DFT results

r²SCAN+rVV10 run on body-centered tetragonal In(110)/fcc Cu(100) interface, coincidence cell 3 finished: work of separation per unit area = 2.16 J m-2, shortest interfacial contact distance = 2.54 Å, contact potential Vc = -0.475 eV